crystal  symmetry  method  shear modulus (VRH average) [GPa]  Young's modulus (Voigt–Reuss–Hill average) [GPa]  stiffness matrix element C11 [GPa]  stiffness matrix element C12 [GPa]  stiffness matrix element C13 [GPa]  stiffness matrix element C33 [GPa]  expt.
scandium aluminate  R3m  MACE-MPA-0 (machine-learned potential)  96.53  248.1  314.4  141.0  136.4  279.8  ScAlO3 (perovskite, Pnma): shear modulus 140 GPa (isotropic aggregate)